According to r2SCAN+rVV10, tetragonal NaTlTe (space group P4/nmm) has a share of the positive part of the expansion at 300 K that modes with a negative Grüneisen parameter cancel, by r2SCAN of 0.0 %. According to r²SCAN, trigonal Li2ZrF6 has a share of the positive part of the expansion at 300 K that modes with a negative Grüneisen parameter cancel, by r2SCAN of 1 % and a product of Young's modulus and the square of r2SCAN's mean linear expansion at 300 K of 52.9 J/(m³ K²). At the r²SCAN level, monoclinic Li4AgF5 (space group C2/m) shows a share of the positive part of the expansion at 300 K that modes with a negative Grüneisen parameter cancel, by r2SCAN of 0.0 % and a product of Young's modulus and the square of r2SCAN's mean linear expansion at 300 K of 87.1 J/(m³ K²). At the r2SCAN+rVV10 level, tetragonal KLiTe (space group P4/nmm) shows a share of the positive part of the expansion at 300 K that modes with a negative Grüneisen parameter cancel, by r2SCAN of 0.0 %. At the r2SCAN+rVV10 level, orthorhombic K3BaSbTe (space group Pmmn) shows a share of the positive part of the expansion at 300 K that modes with a negative Grüneisen parameter cancel, by r2SCAN of 0.0 % and an adiabatic warming under pressure at 300 K by r2SCAN with dispersion forces of 25.1 K/GPa.